Task: estimate the r2SCAN result for Ba1 Cu1 Zn2(11-20) surface (R3m, no. 160) (4.3 Å film).
Answer: DOS within ~0.2 eV of EF 0.852 states/eV per atom

Q: What does r2SCAN+D3(BJ) give for In2 Mg1(001) surface (C2/c, no. 15) (20.6 Å film)?
A: The DOS within ~0.2 eV of EF is 0.366 states/eV per atom.